[DD-PBE0 on HSE06 geometries] diamond (carbon), substitutional titanium dopant, charge -1, spin 1/2, about D2d symmetry, nucleus: Ti with 12 C at 1.85 to 2.58 Å, part of the defect and with the most spin (remark: not checked against measurements): ⁴⁷Ti quadrupolar coupling constant = 25.3 MHz
[ωB97M-V/SMD//B3LYP-D4] aqueous oxidation of the Ge-Si bond of GeH-Si at a corner of a ten-atom cage cut from silicon and capped with H, as on a (111) face, with Si elsewhere (a cluster model of SiGe) by H2O2, 1 M etchant plus 3 more explicit water molecules, one-step oxidation channel, not the lowest channel identified (remark: this method missed its lab check; ωB97M-V's barriers for Ge and SiGe are far above those from measured etch rates): Gibbs free energy barrier at 25 °C (largest rise from the reactants or any preceding minimum) = 137.4 kJ mol⁻¹
[ωB97M(2)//PBE0-D3(BJ)] gas-phase reaction WCl4(OiPr)2 → WCl4(OiPr) + OiPr (remark: not checked against measurements): enthalpy of bond dissociation at 298 K = 304.6 kJ mol⁻¹
[ωB97M-V/SMD//B3LYP-D4] second transition state in the aqueous cleavage of the Si-N bond of Si(OH)-NH at a corner of the cage Si4(NH)6, whose other corners bear H (a cluster model of silicon nitride) by acid hydrolysis with H3O⁺, 3 further explicit waters, etchant at 1 mol/L, associative path; at this point: Si-N breaks and H transfer: Wiberg index of the scissile Si–N bond to the leaving group = 0.25, IAO net charge q(Si) of the central atom = 1.79 e, IAO charge q(N) of the leaving atom = -0.98 e
[HSE06-D3(BJ)//r2SCAN+rVV10] α-cristobalite SiO2(101) with 4.9 single silanols per nm², reaction O-SiH2(NHtBu)* + H2O + H2O → O-SiH2(OH)* + tBuNH2 + H2O (co-reactant's ligand exchange; following O-H* + SiH2(NHtBu)2 → O-SiH2(NHtBu)* + tBuNH2; the grafted Si is bonded to one O of the surface), 1.63 nm² cell (remark: not checked against measurements): coadsorption energy of the two molecules prior to reaction (negative when bound) = -1.20 eV, E_rxn (separated products vs. separated reactants) = -0.09 eV, reaction energy ΔE, separated reactants → separated products, at the most favorable site found = -0.27 eV, reaction energy from separated reactants to adsorbed products, before desorption = -1.26 eV, energy change on desorption of both gaseous reaction products = 1.17 eV
[r2SCAN+rVV10] clean amorphous InGaZnO4, Cl atom (bonded to Si, and to Ga of the surface) of intact adsorbed SiHCl3, at a coverage of 0.86/nm² (remark: one small patch, and a learned potential made the glass; partly dissociated, with a bond stretched by over 18%; at best metastable, as a reacted form is lower): r(Cl-Si) = 2.21 Å, d(Cl–Ga_surf) = 2.64 Å, vertical offset Δz from the highest non-H atom of the pre-adsorption surface = -0.6 Å
[DD-PBE0 on HSE06 geometries] α-Al2O3 (space group R-3c), La on Al's site, charge +1, spin 1/2, about C1 symmetry, nucleus: Al with 6 O at 1.84 to 1.98 Å, 1.88 Å from the atom with the most spin: ²⁷Al nuclear quadrupole coupling constant (NQCC) = 1.43 MHz, local spin population from Voronoi analysis = -0.005 electrons
[harmonic transition-state theory on RPBE//rev-vdW-DF2] the reaction SiFI3* → SiI3* + F* on Ru/Si-terminated CsCl-type RuSi(110) (remark: only an estimate, as no saddle converged; further bonds break past the saddle): 300 °C reverse rate constant per site at unit coverages, log10(k/s⁻¹) = -2.9, log10 of the reaction probability per gas-surface collision at 300 °C = -14.7
[rev-vdW-DF2] the reaction AlH3(N(CH3)3)* → AlH3* + N(CH3)3* on Co(0001) (remark: this method missed its lab check; it probably has a faster way to split; no saddle, and the path may rise further): barrier along the proposed path, relative to the adsorbed reactant = 1.57 eV, E_max of the proposed path vs. gas-phase reactant = -1.34 eV
[PW6B95-D3(BJ)//ωB97X-D3(BJ)] reactant complex of the gas-phase reaction Ru(tmm)(CO)2 + Si(CH3)(OSiH3)3 → Ru(Si(OSiH3)3)(CH3)(tmm)(CO)2, singlet; second reactant: a molecular model of a methyl; surface modeled: a low-k organosilicate; tmm: trimethylenemethane (remark: not checked against measurements): enthalpy relative to the separated reactants at 298 K = -123.6 kJ mol⁻¹
[HSE06 on r2SCAN geometries] amorphous Ga-Zn oxide (Ga:Zn = 1:5), O atom (bonded to 4 Zn; 2.60 Å from the defect) at interstitial H (charge -1; as H on metal; nearest metals Ga at 1.6 Å, Zn at 2.0 Å, Zn at 2.8 Å, Zn at 2.9 Å and Zn at 3.1 Å) (remark: such values missed their lab check; a learned potential made the glass; usually not the lowest form at this charge; includes a lasting rearrangement of the glass): ¹⁷O C_Q = 1.96 MHz
[HSE06] monoclinic zirconia, lead-for-zirconium substitution, lowest-energy structure taken separately for each charge (remark: not checked against measurements): V_rel (q = 0) = 3.9 Å^3, slope of the defect formation energy versus biaxial strain in the (001) plane (tensile positive) for charge state 0 = -47 meV/%, dE_f/dε (uniaxial stress ∥ [100], tensile ε > 0, q = 0) = -15 meV/%
[r2SCAN on r2SCAN+rVV10 geometries] Ta in place of Hf paired with N in place of O at the 180° domain wall on (010) in polar orthorhombic (Pca21) HfO2, X2^- mode changes sign across the DW, polar layers unshifted (locally Pbca), q = 0, pair at (0, 0, 0) and (0.25, -0.25, -0.25) in the nonpolar reference cell, O_3c site, 1 pair/53 Å² of DW, DW motion by O shifts across the cation plane (remark: not checked against measurements): Eb (wall step through the defect, easier direction) = 0.902 eV, barrier to the wall stepping through the defect in the less favorable direction = 1.276 eV, overall activation energy for the domain wall to cross the defect, easier direction = 0.902 eV, highest overall energy barrier for domain-wall motion past the defect in the harder direction = 1.316 eV, ΔE‡ for motion of the undefected domain wall, same area of wall = 0.856 eV
[ωB97M-V//ωB97X-D3(BJ)] the gas-phase dissociative electron attachment e⁻ + SnF4(OH2) → SnF4⁻ + H2O (remark: not checked against measurements): thermodynamic energy threshold E_thr at 0 K = -1.76 eV
[PBEsol ΔSCF on r2SCAN geometries] 4H-silicon carbide (space group P63mc), complex formed by fluorine at an interstitial site and fluorine at an interstitial site, 4H polytype, charge 0, atom: Si with 2 F at 1.67 to 1.86 Å and 3 C at 1.86 to 1.91 Å, 1.7 Å from the defect (remark: such values missed their lab check; the frozen core may make Si's shifts 10 to 20% too large): Si 2p BE shift referenced to the same crystallographic site in the pristine host = 1.07 eV, ΔEB(Si 2p) relative to the perfect-crystal Si site average = 1.09 eV
[binary-encounter-Bethe (BEB) theory on Hartree-Fock orbitals with an ωB97M-V threshold] gaseous IrCp(NH3), name: ammine(cyclopentadienyl)iridium (remark: not checked against measurements; Hartree-Fock's electronic state may differ from DFT's): electron-impact TICS at 8 eV = 1.06 Å², electron-impact TICS at 10 eV = 2.48 Å², electron-impact TICS at 12 eV = 4.26 Å², electron-impact TICS at 15 eV = 6.82 Å², electron-impact TICS at 20 eV = 11.1 Å², electron-impact TICS at 30 eV = 17.2 Å²
[binary-encounter-Bethe (BEB) theory on Hartree-Fock orbitals with an ωB97M-V threshold] gaseous IrCl(NH2), name: amidochloroiridium (remark: not checked against measurements; Hartree-Fock's electronic state may differ from DFT's; a ground state's spin is unsure): maximum total EI cross section = 11.5 Å², peak position of the electron-impact ionization cross section = 74 eV
[LAK on r2SCAN geometries] a-In–Ga–Zn–O with cation ratio In:Ga:Zn = 4:2:3, In atom (bonded to 6 O; to 5 O without the defect; 3.51 Å from the defect) at interstitial H (charge -1; as H on metal; nearest metals In at 1.8 Å, In at 2.0 Å, Ga at 2.1 Å, In at 2.6 Å and In at 3.5 Å) (remark: such values missed their lab check, which had only other elements; a learned potential made the glass; usually not the lowest form at this charge; the sign means little, as η is near 1): nuclear quadrupole interaction constant C_Q(¹¹⁵In) = -303 MHz
[rev-vdW-DF2] interstitial O at the coincidence interface of Al3Sc(111) with two sheets of graphene, solute coverage of one atom per 0.87 nm², surface unit cells matched 3:16, relative rotation 30°, 1.8% and 1.8% strain on graphene (remark: the same calculation in r2SCAN missed its lab check; an idealized interface, with no sites tried inside the graphene): effect of solute on work of separation, per solute atom, Rice-Wang (positive = cohesion-enhancing, negative = embrittling), Al3Sc-side fracture surface carrying the solute = -0.04 eV
[ωB97M-V/SMD//B3LYP-D4 with 12 explicit outer waters] [In(SO4)(H2O)5]⁺ cation in water, octahedral, singlet, ligand bound by 1 sulfuryl O; ligand, in any protonation state: sulfate: total intrinsic atomic orbital (IAO) charge on the outer waters = 0.55 e
[HSE06 + transition-state theory with a kT/h prefactor] a regular Si-O bond near the interface of amorphous SiO2 on amorphous InGaZnO4 (model 2), 0.8 Å into the amorphous SiO2 from interface 2, total charge 0, reaction: Si-O + H2 → Si-H + H-O (remark: one path at one site in one model; an end point may not be fully relaxed; more than one step, with one saddle converged; the path dips below its start; not checked against measurements): log10 of the ZPE-corrected forward rate constant in s⁻¹ at 125 °C = -7.7, log10 of the ZPE-corrected forward rate constant in s⁻¹ at 400 °C = 1.0
[r2SCAN] antipolar orthorhombic (Pbca) HfO2, clamped to the polar phase's (001) plane at -2% biaxial strain, in its own lowest orientation (remark: not checked against measurements): pseudocubic short-axis length = 4.929 Å, pseudocubic lattice parameter bpc, with apc ≤ bpc ≤ cpc = 5.142 Å, length of the longest pseudocubic cell edge = 5.235 Å
[ωB97M-V//ωB97X-D3(BJ)] the gas-phase ion-pair formation e⁻ + SiHEt → SiH⁻ + C2H5⁺ + e⁻ (remark: not checked against measurements): thermodynamic energy threshold E_thr at 0 K = 9.87 eV
[r2SCAN+rVV10] amorphous Si-O-C network in which 9% of the atoms are C and none are H (model stoichiometry Si42C10O64), one triplet O2 molecule, at one cell's bottleneck, in a ring of 6 Si, 1 C and 5 O atoms, centred 1.7 Å from the nearest atom of the undisturbed glass, closest contact O to O 2.31 Å, at the transition state (remark: the glass is a bond-switching model; the search can miss sites where the gas takes an electron or reacts): total Bader charge of the molecule = -0.09 e, integrated spin density on the molecule divided by the free-molecule value = 0.95, molecular bond length d = 1.229 Å, maximum host-atom displacement = 0.67 Å, strain energy E_strain of the host glass = 0.86 eV
[HSE06] wurtzite gallium nitride, tantalum at an interstitial site (remark: a lower state may be missing; a further charge may be stable; this method missed its lab check): highest stable charge state = 5 e, q_min (lowest stable charge state) = 0.00 e
[scalar-relativistic CCSD(T)] antimony–thallium neutral-atom pair in isolation, spin-polarized (unrestricted), lowest state found (remark: unlike r2SCAN's): net number of unpaired electrons at 2.2 Å = 0.00
[r2SCAN+rVV10 on rescaled PBEsol geometries] titanium nitride (3 3 1) surface (space group Fm-3m), unreconstructed, vicinal to N-terminated (111), most stable step-edge termination (PBEsol, mid-range chemical potentials), lowest-coordinated atom 3-fold N, deficit of 0.67 N atoms per period relative to bulk plus terraces (remark: not checked against measurements): specific surface energy (chemical potentials midway between the pure elements' limits) = 3.25 J/m²
[LAK with a full core hole on r2SCAN geometries] a-In–Ga–Zn–O with cation ratio In:Ga:Zn = 5:1:3, O atom (neighbours Zn at 1.98 Å (which has 5 O), Zn at 2.06 Å (4 O), In at 2.13 Å (5 O), In at 2.17 Å (6 O)), sample 1, generated by quenching, no defect introduced, smeared by 1 eV, energy axis anchored to the peak position measured for ZnO (remark: not checked against measurements; a learned potential made the glass): oxygen K-edge photoabsorption cross section at peak 1 of 3 = 1.17 Mb, oxygen K-edge photoabsorption cross section at peak 2 of 3 = 0.94 Mb, O K-edge XANES peak cross-section (peak 3 of 3) = 0.55 Mb
[PBE0-D3(BJ)//ωB97X-D3(BJ)] the gas-phase ion-pair formation e⁻ + CuF2 → CuF⁺ + F⁻ + e⁻ (remark: not checked against measurements): thermodynamic energy threshold E_thr at 0 K = 10.86 eV
[HSE06 (relaxed in HSE06)] interstitial F in amorphous In-Ga-Zn oxide (In:Ga:Zn = 2:1:3), at a site where it rests at charge -1 as a fluoride ion, with F bonded to Zn at 2.08 Å, Zn at 2.08 Å, Zn at 2.37 Å, Fermi level at the conduction band minimum, against ½F2 (remark: a learned potential made the glass; not checked against measurements; one site in one model): ΔEf (charge -1) = -2.76 eV
[CCSD(T)//PBE0-D3(BJ)] gas-phase reaction Cr(CO)5(CNMe) → Cr(CO)4(CNMe) + CO, CNMe: methyl isocyanide (remark: the program warned about an electronic state): enthalpy of bond dissociation at 298 K = 173.9 kJ mol⁻¹
[HSE06] Si3N4 on the polar faces of GaN, Si atom (bonded to 3 N at 1.73 to 2.10 Å and 1 Ga at 2.52 Å; 2.5 Å from the defect's centre; 1.7 Å into the amorphous Si3N4 from the interface at the Ga face (0001) of GaN) at a Ga dangling bond (backed by three N) (charge -1; 0.5 Å into the GaN from the interface at the Ga face (0001) of GaN) in a stack (remark: one small model of the interface; the defect has rebonded away from its first site): IAO partial charge on Si in the ground state = 1.03 e